DFT-PBEsol run on Hf2Mg3N6Ta [C2/m], neutral magnesium on the hafnium site, 36-atom cell, chemical potentials of the pure elements finished: E_f = 1.49 eV
PET-OMat-S (machine-learned potential) run on Bi5PtSr8 [I-4], neutral vacancy on the bismuth sublattice (site 2 of 2), 28-atom cell, chemical potentials of the pure elements finished: E_f = 1.28 eV
r2SCAN+rVV10 run on La2H2Cl3I [P3m1], neutral La interstitial, 32-atom cell, from the pure elements (remark: doubtful: it includes the strain energy of another functional's geometry) finished: E_f = 1.26 eV
DFT-r2SCAN run on Mg2Tl [P31m], neutral vacancy on the thallium sublattice (site 2 of 2), 54-atom supercell, Mg-rich conditions (remark: doubtful) finished: E_f = 0.93 eV